Si₂CGe in R3m, no. 160, B-for-C substitution, 1/7 substitution by DFT (PBE) -> average DOS within approximately ±0.4 eV of the Fermi level 0.179 states/eV per atom
MnFe₆Co in P4/mmm, no. 123 by r2SCAN meta-GGA -> average DOS within approximately ±0.4 eV of the Fermi level 0.722 states/eV per atom, spin polarization near the Fermi level -33.04 %, largest local spin magnetic moment μ_spin 2.919 Bohr magnetons
manganosite (MnO), neutral O vacancy, cell size N_atoms = 32 by DFT (PBEsol) (remark: not the ground state) -> average DOS within approximately ±0.4 eV of the Fermi level 0.560 states/eV per atom, spin polarization near the Fermi level 10.93 %, net μ_spin per cell 70.92 Bohr magnetons, largest local spin magnetic moment μ_spin 4.134 Bohr magnetons
TaWSSe3 in P3m1, Bi substituting for S, 1 in 4 by DFT-LDA -> average DOS within approximately ±0.4 eV of the Fermi level 0.358 states/eV per atom
pyrite-type IrO₂ by DFT (PBE) (remark: doubtful) -> average DOS within approximately ±0.4 eV of the Fermi level 0.612 states/eV per atom
Ge₃C in P3m1, no. 156, neutral Ge vacancy (site 2 of 6), cell size N_atoms = 32 by GFN1-xTB (tight binding) -> average DOS within approximately ±0.4 eV of the Fermi level 0.185 states/eV per atom
ZrTi₂N₃ in P-3m1, no. 164, neutral Ti vacancy, cell size N_atoms = 24 by PBE+rVV10L -> average DOS within approximately ±0.4 eV of the Fermi level 0.354 states/eV per atom
SnPt2Se6 in P-3m1, neutral Se-on-Sn antisite, 36-atom cell by r2SCAN+rVV10 -> average DOS within approximately ±0.4 eV of the Fermi level 0.158 states/eV per atom
PtSSe, As substituting for S in a sheet, 25% As by LDA+SOC -> average DOS within approximately ±0.4 eV of the Fermi level 0.434 states/eV per atom
InBPAs in P3m1 by DFT (PBE) -> average DOS within approximately ±0.4 eV of the Fermi level 0.079 states/eV per atom
CdMnO₂ in R-3m, no. 166, Al-for-Mn substitution, 1/7 substitution by DFT-LDA (remark: not the ground state) -> average DOS within approximately ±0.4 eV of the Fermi level 0.095 states/eV per atom, spin polarization near the Fermi level 1.68 %, net μ_spin per cell 29.97 Bohr magnetons, largest local spin magnetic moment μ_spin 4.689 Bohr magnetons
MgInAl₁₀ in C2/m, no. 12 by revTPSS -> average DOS within approximately ±0.4 eV of the Fermi level 0.387 states/eV per atom